Simulation summary

Q: What does r²SCAN give for Lu$_4$Ir$_2$AgAuC$_2$ in I4/mmm (remark: without LO-TO splitting)?
A: The highest optical phonon frequency at Γ is 997 cm^-1.